DFT results

## zinc-blende InP (space group F-43m), F on P's site, neutral, F relaxed off the site, like an interstitial beside a vacancy
PBEsol (partly with r2SCAN force constants) + T-matrix results
remark: not checked against measurements; rough, as an atom is too loosely held to be harmonic
resonant phonon-scattering frequency: 2.8 THz